First-principles data

* Rh atom inserted into amorphous SiO2, charge +1, Fermi level at mid-gap, mean over cells' lowest sites: r2SCAN (remark: not checked against measurements; a learned potential made the glass) solution energy relative to bulk Rh 3.62 eV, E_sol vs. isolated Rh atom -1.79 eV
* amorphous Al2O3, one Ne atom, at one cell's lowest site, centred 2.34 Å from the nearest atom of the undisturbed glass, closest contact Ne to Al 2.38 Å: r2SCAN+rVV10 (remark: not checked against measurements; a learned potential made the glass) solution energy E_sol (gas-phase reference, negative = bound) 0.38 eV, zero-point correction to the dissolution energy 0.04 eV
* an extra Ru atom in amorphous Al3O3N, charge +4, Fermi level at mid-gap, mean over cells' lowest sites: PBEsol on r2SCAN geometries (remark: not checked against measurements; a learned potential made the glass) solution energy relative to bulk Ru 6.43 eV, E_sol vs. isolated Ru atom -1.33 eV
* TiN (Fm-3m, No. 225), V_N–B complex, B next to 6 Ti, including the vacancy's formation, B taken from B2H6 with release of H2, removed N referred to the pure element: r2SCAN+rVV10 on rescaled r2SCAN geometries (remark: not checked against measurements) energy of solution ΔE_sol (ZPE not included) 2.77 eV, solution energy with zero-point vibrational energy (ZPVE) evaluated at the r2SCAN level 2.46 eV
* amorphous organosilicate dielectric (SiCOH) averaging 0.33 methyl groups per silicon atom (simulated as Si30C10O55H30), one CO molecule, at one cell's lowest site, centred 3.34 Å from the nearest atom of the undisturbed glass, closest contact C to H 2.93 Å: rev-vdW-DF2 on r2SCAN+rVV10 geometries (remark: not checked against measurements; the glass is a bond-switching model) solution energy E_sol (gas-phase reference, negative = bound) -0.27 eV
* Ti2AlC (P63/mmc), B trapped at a vacancy of C, B next to 6 Ti, including the vacancy's formation, B taken from B2H6 with release of H2, removed C referred to the pure element: r2SCAN+rVV10 on rescaled r2SCAN geometries (remark: not checked against measurements) energy of solution ΔE_sol (ZPE not included) 1.62 eV, solution energy with zero-point vibrational energy (ZPVE) evaluated at the r2SCAN level 1.30 eV
* extra Ga atom in H-free amorphous silicon oxycarbide with 9% C, charge +3, Fermi level at mid-gap, mean over cells' lowest sites: PBEsol on r2SCAN geometries (remark: not checked against measurements; the glass is a bond-switching model) solution energy relative to bulk Ga 5.64 eV, E_sol vs. isolated Ga atom 2.57 eV
* Ni atom inserted into amorphous CaMgSi2O6, charge +3, Fermi level at mid-gap, mean over cells' lowest sites: r2SCAN (remark: not checked against measurements; a learned potential made the glass; charge or spin leaves the guest in some cells) solution energy relative to bulk Ni 4.47 eV, E_sol vs. isolated Ni atom -0.12 eV
* CoSi (P213, No. 198), V_Si–O complex, O next to 1 Si and 3 Co, including the vacancy's formation, O taken from O2 gas, removed Si referred to the pure element: PBEsol on rescaled r2SCAN geometries (remark: not checked against measurements) energy of solution ΔE_sol (ZPE not included) 2.20 eV, solution energy with zero-point vibrational energy (ZPVE) evaluated at the r2SCAN level 2.24 eV
* cadmium interstitial in hydrogenated silicon nitride glass (SiN:H), 20 at.% hydrogen, charge +1, Fermi level at mid-gap, mean over cells' lowest sites: PBEsol on r2SCAN geometries (remark: not checked against measurements; the glass is a bond-switching model; the guest binds to a flaw of the glass in some cells) solution energy relative to bulk Cd 2.06 eV, E_sol vs. isolated Cd atom 0.87 eV
* Al2Cu (I4/mcm, No. 140), Ti_Al, rich limits set by the pure elements or spontaneous vacancies, ignoring other compounds: optB86b-vdW on r2SCAN geometries (remark: not checked against measurements) solution energy of Ti under Cu-rich conditions, relative to bulk Ti -0.44 eV, solution energy of Ti under Al-rich conditions, relative to bulk Ti -0.20 eV
* single Al interstitial in amorphous SiOₓ, x = 1.5, charge +1, Fermi level at mid-gap, mean over cells' lowest sites: PBEsol on r2SCAN geometries (remark: not checked against measurements; the glass is a bond-switching model) solution energy relative to bulk Al 1.70 eV, E_sol vs. isolated Al atom -2.11 eV
* an extra Co atom in amorphous HfO2, charge 0, mean over cells' lowest sites: r2SCAN (remark: not checked against measurements; a learned potential made the glass; the glass settled further in some cells) solution energy relative to bulk Co 2.15 eV, E_sol vs. isolated Co atom -2.47 eV
* hydrogenated a-SiC containing 42 atom % H (Si40C44H60 supercell), one Ne atom, at one cell's lowest site, centred 2.41 Å from the nearest atom of the undisturbed glass, closest contact Ne to H 2.45 Å: r2SCAN on r2SCAN+rVV10 geometries (remark: not checked against measurements; the glass is a bond-switching model) solution energy E_sol (gas-phase reference, negative = bound) -0.04 eV
* extra Ga atom in OSG (SiCOH) in which one quarter of the bridges are CH2, charge +3, Fermi level at mid-gap, mean over cells' lowest sites: r2SCAN+rVV10 on r2SCAN geometries (remark: not checked against measurements; the glass is a bond-switching model) solution energy relative to bulk Ga 7.58 eV, E_sol vs. isolated Ga atom 4.55 eV
* glassy ZrSiO4, one He atom, at one cell's lowest site, centred 2.78 Å from the nearest atom of the undisturbed glass, closest contact He to O 2.79 Å: r2SCAN+rVV10 (remark: not checked against measurements; a learned potential made the glass) solution energy E_sol (gas-phase reference, negative = bound) -0.04 eV, zero-point correction to the dissolution energy 0.02 eV